| Compound | System | Functional | Remark | Silicon 2p3/2 ionisation energy referred to the adsorbate-free surface's vacuum level after calibration against a single measured line [eV] | Si 2p3/2 CLS relative to the substrate component [eV] |
|---|---|---|---|---|---|
| Si(100)-(2×1), with one H on each dimer atom | surface Si atom (bonded to 3 Si, and to B of the adsorbate; level with the adsorbate-free surface's top heavy atom) beside the adsorbed product of the step Si-H* + BCl3 → Si-BCl2* + HCl, coverage 0.85 per nm² | HSE06 ΔSCF on r²SCAN+rVV10 geometries | its lab check passed, but had no case like this; the product may have lower forms | 103.98 | 0.07 |
| non-crystalline SiO2 carrying 4.1 OH per nm² of surface | Si atom (in H2ISi; bonded to 2 H and I, and to O of the surface) of the adsorbed product of the step O-H* + SiH2I2 → O-SiH2I* + HI, coverage 0.69 per nm² | PBEsol ΔSCF on r²SCAN+rVV10 geometries | its lab check passed, but had no case like this; one small patch, and a learned potential made the glass; the surface is metastable, as it has a lower form; the product may have lower forms | 107.84 | -0.75 |